Calculated properties

According to DFT-PBEsol, diffusion of Al along the boundary of a Σ7 (321)[1̄11] symmetric tilt bicrystal of fcc Ir (remark: the same calculation in r2SCAN missed its lab check) has a segregation energy relative to the most stable site in bulk Ir (negative = favourable) of -0.18 eV.